formula & case & method & remark & result \\
\hline
near-interface N vacancy in Al$_{2}$O$_{3}$/GaN(0001) & 6.2 Å into the GaN from interface 2, the N face, (000-1), of GaN against Al2O3, total charge +2, reaction: H in the N vacancy → the vacancy + H on a nearby anion & r²SCAN & one path at one site in one model; the products have a lower arrangement; only H's modes are counted; not checked against measurements & zero-point energy correction to the forward activation energy, with hydrogen 0.016 eV; ZPE correction to the forward barrier (D) 0.011 eV; ZPE(transition state) − ZPE(final state) for hydrogen -0.158 eV; zero-point vibrational energy correction to the reverse activation barrier, deuterium isotope -0.112 eV; change in reaction energy due to zero-point energy, for hydrogen 0.174 eV; difference in zero-point energy between products and reactants, with deuterium 0.123 eV \\
β-Si$_{3}$N$_{4}$(0001) with surface densities of 6.0 nm⁻² for NH$_{2}$ and 6.0 nm⁻² for NH & band of the free N-H stretch of hydrogen-bonded NH2 bonded to Hf and Si (one mode per cell) at the reacting site after the step N-H* + Hf(OMe)4 → N-Hf(OMe)3* + MeOH, supercell cross-section 1.5 nm² & rev-vdW-DF2 & not checked against measurements; the product may have lower forms & IR intensity per cell with the field normal to the surface 0.4 km/mol \\
monoclinic hafnium(IV) oxide & B$_\text{i}$ defect, μ$_{tot}$(q = +1) = 0 μB, μ$_{tot}$(q = 0) = 1 μB & HISS & one charge is never the lowest (negative U) & offset ΔQ of the potential energy curve minima for charge states +1 and 0 2.68 amu^½ Å; largest single-atom relaxation between charge states +1 and 0 0.24 angstrom \\
amorphous Ga2O3 & O atom (of a hydroxyl; neighbours Ga at 1.88 Å (which has 5 O), Ga at 1.92 Å (5 O); H at 1.012 Å; 1.01 Å from the defect) at interstitial H (charge -1; as a hydroxyl; nearest metals Ga at 2.0 Å, Ga at 2.5 Å, Ga at 2.5 Å, Ga at 3.1 Å and Ga at 3.7 Å) & r²SCAN & not checked against measurements; a learned potential made the glass; metals trap two of the electrons, and in HSE06 such forms are almost never as stable as charge +1; without the cell's charged background, about 0.2 eV higher per unit of positive charge; with the core hole its sign may differ & initial-state chemical shift of the O 1s binding energy from its mean in the defect-free film -0.22 eV; initial-state contribution to the O 1s binding energy shift, referenced to the same atom with no defect present 0.42 eV \\